- Al4FeBa (Pmma): r²SCAN barium 5d density of states at the Fermi energy per eV per barium atom 0.43, iron 3d density of states at the Fermi energy per eV per iron atom 1.29, aluminum 3p density of states at the Fermi energy per eV per aluminum atom 0.31
- BiNi4Mg (F-43m): r²SCAN nickel 3d density of states at the Fermi energy per eV per nickel atom 0.91, bismuth 6s density of states at the Fermi energy per eV per bismuth atom 0.029, bismuth 6p density of states at the Fermi energy per eV per bismuth atom 0.55
- In5CdLa2 (I4/mmm): r²SCAN lanthanum 5d density of states at the Fermi energy per eV per lanthanum atom 0.77, lanthanum 4f density of states at the Fermi energy per eV per lanthanum atom 0.12, cadmium 4d density of states at the Fermi energy per eV per cadmium atom 0.010, indium 5s density of states at the Fermi energy per eV per indium atom 0.079, indium 5p density of states at the Fermi energy per eV per indium atom 0.31
- Pt2Rh (Immm): r²SCAN rhodium 4d density of states at the Fermi energy per eV per rhodium atom 1.41, platinum 5d density of states at the Fermi energy per eV per platinum atom 0.87
- Bi4GaIn15 (P4/mmm): r2SCAN+rVV10 indium 5s density of states at the Fermi energy per eV per indium atom 0.13, indium 5p density of states at the Fermi energy per eV per indium atom 0.28, gallium 4s density of states at the Fermi energy per eV per gallium atom 0.059, gallium 4p density of states at the Fermi energy per eV per gallium atom 0.52, bismuth 6s density of states at the Fermi energy per eV per bismuth atom 0.043, bismuth 6p density of states at the Fermi energy per eV per bismuth atom 0.46
- MgPdZn2 (Pmmn): r²SCAN palladium 4d density of states at the Fermi energy per eV per palladium atom 0.16, zinc 3d density of states at the Fermi energy per eV per zinc atom 0.005
- Pt2LaAs2 (I4/mmm): r²SCAN lanthanum 5d density of states at the Fermi energy per eV per lanthanum atom 0.47, lanthanum 4f density of states at the Fermi energy per eV per lanthanum atom 0.14, platinum 5d density of states at the Fermi energy per eV per platinum atom 0.35, arsenic 4s density of states at the Fermi energy per eV per arsenic atom 0.054, arsenic 4p density of states at the Fermi energy per eV per arsenic atom 0.38
- Ir9Co4Nb11 (Cmmm): r²SCAN niobium 4d density of states at the Fermi energy per eV per niobium atom 0.47, cobalt 3d density of states at the Fermi energy per eV per cobalt atom 0.45, iridium 5d density of states at the Fermi energy per eV per iridium atom 0.28
- CoMnGe (P4/nmm): r²SCAN manganese 3d density of states at the Fermi energy per eV per manganese atom 0.49, cobalt 3d density of states at the Fermi energy per eV per cobalt atom 0.48, germanium 4s density of states at the Fermi energy per eV per germanium atom 0.027, germanium 4p density of states at the Fermi energy per eV per germanium atom 0.27
- YbU(BO3)2 (R-3): r2SCAN+U ytterbium 5d density of states at the Fermi energy per eV per ytterbium atom 0.015, ytterbium 4f density of states at the Fermi energy per eV per ytterbium atom 4.53, uranium 6d density of states at the Fermi energy per eV per uranium atom 0.013, uranium 5f density of states at the Fermi energy per eV per uranium atom 4.40, boron 2p density of states at the Fermi energy per eV per boron atom 0.011, oxygen 2p density of states at the Fermi energy per eV per oxygen atom 0.036
- Cu2Ca2SbP (P-6m2): r²SCAN calcium 3d density of states at the Fermi energy per eV per calcium atom 0.12, copper 3d density of states at the Fermi energy per eV per copper atom 0.007, antimony 5s density of states at the Fermi energy per eV per antimony atom 0.001, antimony 5p density of states at the Fermi energy per eV per antimony atom 0.026, phosphorus 3p density of states at the Fermi energy per eV per phosphorus atom 0.019
- GaSr2Br (P2_1/m): r2SCAN+rVV10 strontium 4d density of states at the Fermi energy per eV per strontium atom 0.18, gallium 4s density of states at the Fermi energy per eV per gallium atom 0.006, gallium 4p density of states at the Fermi energy per eV per gallium atom 0.16, bromine 4p density of states at the Fermi energy per eV per bromine atom 0.015
- Au3Ba6F (Cmc2_1): r²SCAN barium 5d density of states at the Fermi energy per eV per barium atom 1.16, gold 5d density of states at the Fermi energy per eV per gold atom 0.044, fluorine 2p density of states at the Fermi energy per eV per fluorine atom 0.029
- LaAg2GaGe (P4/nmm): r²SCAN lanthanum 5d density of states at the Fermi energy per eV per lanthanum atom 0.60, lanthanum 4f density of states at the Fermi energy per eV per lanthanum atom 0.094, silver 4d density of states at the Fermi energy per eV per silver atom 0.077, gallium 4s density of states at the Fermi energy per eV per gallium atom 0.048, gallium 4p density of states at the Fermi energy per eV per gallium atom 0.37, germanium 4s density of states at the Fermi energy per eV per germanium atom 0.019
- MnLiNa2As2 (Ibam): r²SCAN manganese 3d density of states at the Fermi energy per eV per manganese atom 0.24, arsenic 4s density of states at the Fermi energy per eV per arsenic atom 0.010, arsenic 4p density of states at the Fermi energy per eV per arsenic atom 0.48
- InY3Ge2 (Pnma): r²SCAN yttrium 4d density of states at the Fermi energy per eV per yttrium atom 0.60, indium 5s density of states at the Fermi energy per eV per indium atom 0.045, indium 5p density of states at the Fermi energy per eV per indium atom 0.16, germanium 4s density of states at the Fermi energy per eV per germanium atom 0.010, germanium 4p density of states at the Fermi energy per eV per germanium atom 0.11
- LiZr2Cd5 (I4/mmm): r²SCAN zirconium 4d density of states at the Fermi energy per eV per zirconium atom 1.31, cadmium 4d density of states at the Fermi energy per eV per cadmium atom 0.011
- TaSrO3 (Pnma): r²SCAN strontium 4d density of states at the Fermi energy per eV per strontium atom 0.068, tantalum 5d density of states at the Fermi energy per eV per tantalum atom 0.95, oxygen 2p density of states at the Fermi energy per eV per oxygen atom 0.050
- Cu3TlBr8 (Pm): r2SCAN+U+rVV10 thallium 6s density of states at the Fermi energy per eV per thallium atom 0.11, thallium 6p density of states at the Fermi energy per eV per thallium atom 0.007, copper 3d density of states at the Fermi energy per eV per copper atom 0.58, bromine 4p density of states at the Fermi energy per eV per bromine atom 0.28
- Cd3AgCa4 (R-3m): r²SCAN calcium 3d density of states at the Fermi energy per eV per calcium atom 0.53, silver 4d density of states at the Fermi energy per eV per silver atom 0.023, cadmium 4d density of states at the Fermi energy per eV per cadmium atom 0.006
- Y4CoAg3 (P4/mmm): r²SCAN yttrium 4d density of states at the Fermi energy per eV per yttrium atom 0.81, cobalt 3d density of states at the Fermi energy per eV per cobalt atom 0.36, silver 4d density of states at the Fermi energy per eV per silver atom 0.068
- MgTa4Pt5 (P4/mmm): r²SCAN tantalum 5d density of states at the Fermi energy per eV per tantalum atom 0.60, platinum 5d density of states at the Fermi energy per eV per platinum atom 0.22
- Cu4Au3Ga2 (C2/m): r²SCAN copper 3d density of states at the Fermi energy per eV per copper atom 0.093, gold 5d density of states at the Fermi energy per eV per gold atom 0.081, gallium 4s density of states at the Fermi energy per eV per gallium atom 0.095, gallium 4p density of states at the Fermi energy per eV per gallium atom 0.36
- Nb2PdPt6 (C2/m): r²SCAN niobium 4d density of states at the Fermi energy per eV per niobium atom 0.66, palladium 4d density of states at the Fermi energy per eV per palladium atom 0.36, platinum 5d density of states at the Fermi energy per eV per platinum atom 0.38